We ran ωB97M-V//ωB97X-D3(BJ) on the gas-phase dissociative electron attachment e⁻ + CoCp(py) → Co(py) + Cp⁻ (py: pyridine) (remark: not checked against measurements) and found that its minimum energy thermochemically required for the reaction at 0 K is 1.76 eV.
We ran rev-vdW-DF2//r2SCAN+rVV10 on initially bare Si(111), with adatoms and rest atoms (2×2), after adsorbing 5.9 HBr per nm² (1.53 nm² cell) (remark: a rebuilt layer, which a real surface needn't reach; r2SCAN+rVV10 missed its lab check on level shifts) and found that its modification-induced vacuum level shift, measured against the potential deep inside the slab is 0.45 eV.
We ran optB88-vdW//rev-vdW-DF2 on HCOOH* dissociation to CHOH* + O* on (CH₃)₃CN/Mo(321) with 3.0 (CH₃)₃CN species/nm² (1.67 nm² cell) (remark: the same calculation in rev-vdW-DF2 missed its lab check on clean surfaces' barriers; the layer has a lower arrangement that the search missed; counts from the reactant's rearranged layer; the search may have missed a lower arrangement of the layer; any barrier to entering the layer is left out) and found that its ETS − E(gas-phase reactant) is -1.08 eV.
When O trapped at a vacancy of Ta in Ta2C (P-3m1) (O next to 5 Ta and 1 C, host C displaced off the lattice sites) is calculated with RPBE on rescaled r2SCAN geometries (remark: not checked against measurements), the vacancy trapping energy of interstitial oxygen neglecting zero-point energy (positive when trapping is favorable) is 1.50 eV and the O–vacancy binding energy (relative to interstitial O, positive for attraction, with r2SCAN ZPE correction) is 1.54 eV.
We ran HSE06 on r2SCAN geometries on an O atom (bonded to 1 In, 1 Ga and 1 Zn; 2.89 Å from the defect) at an O vacancy holding one H (charge +1; as H on metal; the missing O was bonded to 3 In and 1 Ga; nearest metals Ga at 1.9 Å, In at 2.2 Å, In at 2.3 Å, In at 2.7 Å and Zn at 3.0 Å) in a-In–Ga–Zn–O with cation ratio In:Ga:Zn = 3:1:2 (remark: such values missed their lab check; a learned potential made the glass) and found that its ¹⁷O quadrupolar coupling constant C_Q is 6.06 MHz.
When the gas-phase reaction IrH(PF3)4 → IrH(PF3)3 + PF3 is calculated with a collision-limit estimate on ωB97M-V//PBE0-D3(BJ) (remark: not checked against measurements), the upper-bound log10 k(p→∞) at 200 °C, with k in s⁻¹ is 1.5.
When wurtzite GaN with 8.33% Zn and 8.33% Hf on the cation sublattice ((0001) film at 0% biaxial strain, one quasi-random Ga40Zn4Hf4N48 cell, uniform polarization reversal through the layered hexagonal structure) is calculated with DFT (LDA) (remark: not checked against measurements), the transition-state energy for polarization switching, relative to the initial polar state is 450.5 meV per formula unit, the relative energy of the reversed state (initial state = 0, dopants not redistributed) is 0.5 meV per formula unit and the spontaneous polarisation along c, taken as half the switched charge is 130.0 μC cm⁻².
We ran PBEsol ΔSCF on r2SCAN+rVV10 geometries on a surface Hf atom (bonded to 3 O and 4 F, and to O of the adsorbate; 2.2 Å below the adsorbate-free surface's top heavy atom) beside intact adsorbed O3 on fluorinated monoclinic HfO2(-111), with 18.3 F per nm² (coverage 0.76 per nm²) (remark: its lab check passed, but had no case like this; the surface is metastable, as it has a lower form; its calibration, in a metal, may not carry over; less sure for a transition metal in a compound) and found that its BE(Hf 4f7/2) relative to E_vac of the surface prior to adsorption (single-line experimental calibration) is 24.31 eV.
When the Al_{Si}-Cl_{C} associate in 4H-SiC (in its lowest form at each charge) is calculated with DD-r2SCAN (remark: not checked against measurements), the lowest principal value of the elastic dipole tensor for q = +1, EF = E_VBM (positive = expansive) is 12.8 eV, the middle principal elastic dipole moment at charge +1, Fermi level at VBM (sign convention: positive expands the crystal) is 22.6 eV and the largest eigenvalue of the defect force-dipole tensor at charge +1, with the Fermi level at the valence band edge (positive when the defect expands the lattice) is 25.0 eV.
We ran ωB97M-V/SMD//B3LYP-D4 on the aqueous Ga(OH)F(H₂O)-NHGa(OH)₂(H₂O) + F⁻ reaction (Ga–N cleavage, GaN cluster model) (3 further explicit waters, etchant at 1 mol/L, a path on which the metal first binds the new group) (remark: this method missed its lab check; the metal has fewer neighbors than in many solids, so may react far more easily than its film; the metal may hold too few waters; ωB97M-V's barriers on metals are below measured ones; forms with a further bridge, which can be much lower, were left out) and found that its contribution of the gas-phase electronic energy to Δ‡G at T = 25 °C is 69.1 kJ mol⁻¹, its implicit solvation contribution to the free energy barrier at 25 °C is -11.4 kJ mol⁻¹, its contribution of the zero-point energy change to the free energy of activation at 25 °C is -6.5 kJ mol⁻¹, its thermal enthalpy contribution to the Gibbs free energy of activation at 25 °C is -0.8 kJ mol⁻¹ and its −TΔ‡S (25 °C) is 1.4 kJ mol⁻¹.
When the aqueous conversion of [In(C2H3O2)3(H2O)3] (octahedral, singlet, ligand bound by 3 carboxyl O) to [In(C2H3O2)3(H2O)] (capped trigonal prismatic, singlet, ligand bound by 6 carboxyl O) (balanced by liquid water; ligand, in any protonation state: acetate) is calculated with LC-ωPBE-D3(BJ)/SMD//B3LYP-D4 with no outer waters (remark: not checked against measurements), the standard Gibbs energy change at 25 °C is -10.2 kJ mol⁻¹.
When the cleavage of the Si–Si bond in the Si cluster model SiH(SiH₃)₂-SiH₃ by aqueous HF₂⁻ (4 further explicit waters, etchant at 1 mol/L, an alternative to the lowest path found, associative path) is calculated with LC-ωPBE-D3(BJ)/SMD//B3LYP-D4 (remark: this method missed its lab check; rough, as a constrained structure stands in for a saddle), the largest free energy barrier at 25 °C measured from the reactants or any preceding minimum is 141.6 kJ mol⁻¹.
When an H atom (neighbours In at 1.87 Å (which has 3 O), In at 2.04 Å (5 O), In at 2.41 Å (4 O); nearest O at 2.75 and 2.86 Å) at an O vacancy holding two H (charge 0; as two H on metals; the missing O was bonded to 4 In; nearest metals In at 2.1 Å, In at 2.2 Å, In at 2.4 Å, In at 2.9 Å and In at 3.9 Å) in amorphous In₂O₃ is calculated with DFT (r2SCAN) (remark: such values missed their lab check, which had only other elements; a learned potential made the glass), the ²H quadrupolar coupling constant (C_Q) is 0.040 MHz and the electric field gradient asymmetry parameter is 0.59.
We ran PBEsol ΔSCF on HSE06 geometries on a Si atom (bonded to 1 O at 1.64 Å and 3 Si at 2.35 to 2.41 Å; bonded to the added O; 1.3 Å into the Si from the interface) at a Si dangling bond (backed by three Si) with added OH (charge 0; 0.1 Å into the Si from the interface) in a stack of crystalline Si(001) with a nitrided SiO₂ overlayer (remark: atoms' shifts narrowly missed their lab check; one small model of the interface; the frozen core made Si's shifts 12% too large in test molecules) and found that its Si 2p binding energy shift with respect to the average in the interior of defect-free silicon is 0.68 eV, its initial-state (IS) core-level shift ΔEIS of Si 2p, with the mean binding energy inside the defect-free silicon taken as zero is 0.32 eV and its final-state relaxation part of the Si 2p chemical shift vs. the average line inside defect-free silicon is 0.36 eV.
We ran HSE06-D3(BJ)//r2SCAN+rVV10 on the reaction O-VOCl2* + NH3 → O-VOCl(NH2)* + HCl (co-reactant's ligand exchange; following O-H* + VOCl3 → O-VOCl2* + HCl; the grafted V is bonded to one O of the surface) on SiO₂(101) surface (α-cristobalite) bearing 4.9 OH/nm² as single silanols (1.63 nm² cell) (remark: r2SCAN+rVV10 missed its lab check on barriers) and found that its activation energy from the adsorbed state is 1.13 eV, its transition-state energy relative to the separated reactants is 0.25 eV, its reverse activation energy from the adsorbed products is 0.26 eV and its max(Ej − Ei) over all states i and later states j of the reaction path, including the desorbed state is 1.38 eV.
When the product complex of the gas-phase ligand exchange Mo(CH2CHCH2)Cp(CO)2 + SiH2Cl2 → MoHCp(CO)2 + SiHCl2CH2CHCH2 (singlet) is calculated with ωB97X-D3(BJ), the entropy with respect to the infinitely separated reactants (298 K, 1 bar) is -162.2 J/(mol K), the Mo–Si distance for the extra bond between the two reactants is 2.47 angstrom, the order of the additional molybdenum-silicon bond between the two reacting species from Mayer analysis is 0.72, the Mo–H distance for the extra bond between the two reactants is 1.72 angstrom, the order of the additional molybdenum-hydrogen bond between the two reacting species from Mayer analysis is 0.55 and the C–H bond length for the shorter additional bond between the two reactants is 1.91 angstrom.
When a surface Zn atom (bonded to 5 O; 1.2 Å below the adsorbate-free surface's top heavy atom; one of 2 alike) beside the adsorbed product of the step O-H* + O-InMe2* → (O)2InMe* + CH4 (earlier: InMe3 binds at O-H and loses Me as CH4) on hydroxylated wurtzite ZnO(0001) with a bridging OH density of 5.6 × 10¹⁴ cm⁻² (coverage 0.92 per nm²) is calculated with r2SCAN ΔSCF on r2SCAN+rVV10 geometries (remark: its lab check passed, but had no case like this; the slab has an unscreened polarization field; the product may have lower forms), the final-state contribution to the Zn 2p3/2 core-level shift relative to the substrate peak is 0.23 eV.
When an O atom (bonded to 1 Ga and 3 Zn; 2.86 Å from the defect) at interstitial H (charge -1; as a hydroxyl; nearest metals Zn at 2.3 Å, Zn at 2.5 Å, Zn at 2.5 Å, Zn at 2.6 Å and Zn at 2.9 Å) in a-In–Ga–Zn–O with cation ratio In:Ga:Zn = 1:1:4 is calculated with DFT (r2SCAN) (remark: not checked against measurements; a learned potential made the glass; metals trap two of the electrons, and in HSE06 such forms are almost never as stable as charge +1; includes a lasting rearrangement of the glass; without the cell's charged background, about 0.2 eV higher per unit of positive charge; with the core hole its sign may differ), the initial-state O 1s core-level binding energy shift relative to the O average in the defect-free film is 0.52 eV and the ΔEB(O 1s, initial state) with respect to the same site in the defect-free cell is 0.04 eV.
When the ligand transfer F* + HCl → Cl* + HF, which hands Cl to a top Sc atom (originally bonded to 6 F) on ScF₃(100) (6-fold coordinated site) (1.62 nm² cell) is calculated with HSE06-D3(BJ)//r2SCAN+rVV10 (remark: not checked against measurements), the adsorption energy of the unreacted molecule (negative = exothermic) is -0.22 eV, the reaction energy at infinite separation of both reactants and products is 0.08 eV, the reaction energy from the separated reactants to the adsorbed products, before desorption is -1.07 eV, the E_des(product) is 1.16 eV and the ΔE_rxn (separated reactants → separated products, lowest-energy surface configuration found) is 0.04 eV.
When the gas-phase ligand exchange Ti(CH3)2Cp2 + AlH3 → TiH(CH3)2Cp + AlH2Cp is calculated with ωB97M-V//ωB97X-D3(BJ) (remark: not checked against measurements), the enthalpy change at 298 K from the separated reactants to the singlet activated complex of step 2 of 2 is 20.0 kJ mol⁻¹.
We ran r2SCAN with half a core hole on an O atom (neighbours Ga at 1.85 Å (which has 4 O), Ga at 1.88 Å (4 O), Ga at 1.91 Å (4 O)) in amorphous Ga-Zn-O with Ga:Zn = 1:1 (defect-free, quenched sample 7, 1 eV broadening, energy scale calibrated to ZnO's measured peak) (remark: not checked against measurements; a learned potential made the glass) and found that its σ_peak of the O K-edge absorption (single peak) is 1.70 Mb.
We ran B3LYP-D4/C-PCM on TS3 for Si–N cleavage in SiF₃-NHSiH₃ (Si3N4 cluster model) by HF₂⁻ in water (1 further explicit water, etchant at 1 mol/L, associative path; at this point: Si-N breaks) and found that its r(Si–N_leaving) is 3.301 angstrom and its imaginary frequency (absolute value) is 68 cm-1.
We ran r2SCAN+rVV10//rev-vdW-DF2 on the reaction CH3CH* → CH2CH* + H* on Ir(100) (remark: the same calculation in rev-vdW-DF2 missed its lab check) and found that its activation barrier relative to the adsorbed reactant is 0.50 eV.
When the C_{N}-Mg_{Al} associate in wurtzite AlN (charge +1, spin 1/2, about C1 symmetry, nucleus: C with 1 N at 1.59 Å, 3 Al at 1.93 to 2.25 Å and 1 Mg at 2.37 Å, part of the defect and with the most spin) is calculated with r2SCAN on HSE06 geometries (remark: this charge is never the stable one), the spin-up minus spin-down electron count in the atom's Voronoi cell is 0.660 electrons.